DFT-r2SCAN run on InGaZnO4 with an amorphous structure, O atom (neighbours Ga at 2.01 Å (which has 5 O), Ga at 2.02 Å (6 O), In at 2.15 Å (6 O), Zn at 2.18 Å (4 O); 2.83 Å from the defect) at an O vacancy holding one H (charge 0; as H on metal; the missing O was bonded to 1 In, 1 Ga and 1 Zn; nearest metals Ga at 1.9 Å, Zn at 1.9 Å, In at 2.5 Å, Ga at 2.6 Å and In at 2.9 Å) (remark: not checked against measurements; a learned potential made the glass; it may ionize in a larger cell; this form is never the stable one in HSE06) finished: isotropic component of the ¹⁷O hyperfine tensor = -61.4 MHz, principal value of A(¹⁷O) with the smallest magnitude = -51.3 MHz, ¹⁷O hyperfine tensor eigenvalue of second-largest magnitude = -51.3 MHz, ¹⁷O hyperfine principal value (largest in magnitude) = -81.6 MHz
LAK on r²SCAN geometries run on amorphous indium zinc oxide with an atomic In:Zn ratio of 1:3, O atom (neighbours Zn at 1.91 Å (which has 4 O), Zn at 1.93 Å (4 O), Zn at 1.96 Å (3 O), Zn at 2.01 Å (4 O); 5.97 Å from the defect) at an O vacancy holding one H (charge 0; as H on metal; the missing O was bonded to 4 Zn; nearest metals Zn at 1.9 Å, Zn at 2.1 Å, Zn at 2.1 Å, Zn at 2.7 Å and Zn at 3.3 Å) (remark: not checked against measurements; a learned potential made the glass; the structure isn't a minimum in HSE06; it may ionize in a larger cell; this form is never the stable one in HSE06) finished: isotropic component of the ¹⁷O hyperfine tensor = -32.1 MHz, principal value of A(¹⁷O) with the smallest magnitude = -25.8 MHz, ¹⁷O hyperfine tensor eigenvalue of second-largest magnitude = -26.0 MHz, ¹⁷O hyperfine principal value (largest in magnitude) = -44.5 MHz